Simulation summary

formula  space group  case  method  remark  result
amorphous phase of In-Ga-Zn-O with 2:1:2 cation stoichiometry  -  In atom (bonded to 6 O; 2.80 Å from the defect) at interstitial H (charge -1; as a hydroxyl; nearest metals Zn at 2.4 Å, Ga at 2.5 Å, Ga at 2.6 Å, In at 2.8 Å and Ga at 2.8 Å)  HSE06 on r²SCAN geometries  such values missed their lab check, which had only other elements; a learned potential made the glass; the structure isn't a minimum in HSE06; it may ionize in a larger cell; metals trap two of the electrons, and in HSE06 such forms are almost never as stable as charge +1; includes a lasting rearrangement of the glass  ¹¹⁵In NQCC (C_Q) 195 MHz
ZnGaInO₄  #10  vacancy–aluminum complex (V_{Zn}–Al_{Zn}), Ga and Zn ordered in rows, charge 0, spin 1/2, about C1 symmetry, nucleus: Ga with 5 O at 1.87 to 2.17 Å, 1.9 Å from the atom with the most spin  r²SCAN on HSE06 geometries  this charge is never the stable one; the isotropic part lacks core polarization; in a test radical the isotropic part was over 25% off the all-electron value  gallium-69 contact hyperfine constant -99.5 MHz; b(⁶⁹Ga) (axial hf term, A∥ = a + 2b) -1.36 MHz
the reaction MoO2Cl2* + Si* → MoO2Cl* + SiCl* on Mo(111)  -  -  rev-vdW-DF2  -  r(Mo···Cl) of the scissile bond in the transition structure 3.12 Å; Cl-Si bond length in the transition state (forming bond) 2.69 Å; abs(ν_imag) at the TS, rigid slab 68 cm⁻¹; Bader charge on the adsorbate in the transition state (net) -2.31 e; zero-point energy correction to the forward activation energy -0.01 eV
Ru(acac) adsorbed on Ru(10-15)  -  acac: acetylacetonate  rev-vdW-DF2  -  minimum Ru(ads)-Ru(surf) bond distance 2.49 Å; d_min(O–Ru), adsorbate O to surface Ru 1.96 Å; d_min(C–Ru), adsorbate C to surface Ru 2.24 Å; length of the longest C-C bond within the adsorbed species 1.51 Å; adsorbate Ru–O bond length 2.12 Å; length of the longest C-O bond within the adsorbed species 1.35 Å
oxygen vacancy near the a-SiO₂/a-InGaZnO₄ interface  -  2.2 Å deep in a-InGaZnO₄, measured from interface 1  TASK  one site in one model; shallow levels aren't counted; a lower structure may be missing  stable defect charge at E_F − E_V = 0, with E_V that of a-InGaZnO₄ 2 e; charge state of lowest formation energy at the conduction band minimum of amorphous InGaZnO₄ 0.00 e
gaseous BF3(NCMe)  -  name: (acetonitrile)trifluoroboron  ωB97M-V//ωB97X-D3(BJ)  not checked against measurements  adiabatic IE to a weakly bound cationic complex of fragments 11.91 eV; adiabatic electron affinity EA_ad 0.66 eV; vertical electron detachment energy of the anion 2.51 eV
W(110) surface covered by half a monolayer of oxygen on triply coordinated sites in a (2×1) pattern  -  reaction SiMe3(NMe2) → SiMe3* + NMe2* (SiMe3(NMe2) = (dimethylamino)trimethylsilane), cell footprint 1.13 nm², gas pressure set to 10 Pa  transition-state theory on optB88-vdW//r²SCAN+rVV10  r2SCAN+rVV10 missed its lab check on sticking probabilities; with estimated vibrations  log10 of the surface reaction rate constant relative to the adsorbed state, k in s⁻¹, T = 250 °C 3.3
(101) face of alpha-cristobalite SiO₂ carrying 4.9 hydroxyls per square nanometre as single silanols  -  Al atom (in C2H8AlHfO3; bonded to 2 O and 2 C) of the adsorbed product of the step Hf-O-H* + AlMe3 → Hf-O-AlMe2* + CH4 (earlier: HfCl4 binds at O-H and loses Cl as HCl, then H2O replaces the grafted group's Cl with OH, releasing HCl (three times)), surface coverage 0.61 nm⁻²  PBEsol ΔSCF on r²SCAN+rVV10 geometries  its lab check passed, but had no case like this; its calibration, in a metal, may not carry over; the product may have lower forms  aluminum 2p3/2 ionisation energy referred to the adsorbate-free surface's vacuum level after calibration against a single measured line 78.74 eV